Task: estimate the HSE06+D3(BJ) result for ordered HgSe0.25S0.75 in Pm.
Answer: hole effective mass (harmonic mean over directions) 0.722 m_e

Task: estimate the DFT-r2SCAN result for Pb substituting for Al (next to 8 Al and 4 Ta) in Ta4Al5 in I4/mmm (1 in 15).
Answer: ΔE_sub 2.35 eV

Q: What does PBEsol+DMFT give for antimony at the vanadium position in HfV2O6 in C2/m (1 in 6)?
A: The max. long-lived d moment (PM state) is 1.023 μ_B and the highest instantaneous on-site magnetic moment of the d electrons is 1.623 μ_B.

Task: estimate the TPSS result for Sn2Cd2PbSeTe4 in Cmmm (remark: doubtful: it includes the strain energy of another functional's geometry).
Answer: formation energy from the elements -0.34 eV/atom

Q: What does DFT-r2SCAN give for a (1 0 1)-oriented surface of CaSc4Zn5 in P4/mmm (6.6 Å film)?
A: The density of states N(E) averaged over approximately EF ± 0.2 eV is 0.945 states/eV per atom.

Q: What does WC give for the (100) surface of Fe5Ni7 in C2/m (5.3 Å film)?
A: The magnetization M is 1.61 μB per atom.

Q: What does optPBE-vdW give for neutral interstitial boron in CoNi7 in P-6m2 (24-atom cell, Ni-rich) (remark: doubtful: it includes the strain energy of another functional's geometry)?
A: The defect formation energy is 0.88 eV.

Task: estimate the DFT-r2SCAN result for Hf2N2O in C2/m.
Answer: computed maximum gap around the Fermi energy 2.417 eV and computed energy separation between the highest filled and lowest empty states 2.417 eV

Task: estimate the DFT-PBEsol result for Cs2UI6 in Fm-3m.
Answer: formation energy from the elements -1.35 eV/atom

Task: estimate the DFT (LDA) result for a (110) film of MgF2 (about 10 Å thick).
Answer: ionization potential (IP) 8.97 eV

Task: estimate the r2SCAN+SOC result for a (1 0 0)-oriented surface of HfAu4Ga in Cmmm (9.8 Å film).
Answer: computed electronic band gap 0.00 eV

Q: What does DFT-PBEsol give for Mg4La4N4S3O in Cm (remark: doubtful: the cell and its end members may not have kept one structure)?
A: The mixing enthalpy with respect to Pmc21 MgLaNO and Pmc21 MgLaNS is 72.31 meV/atom.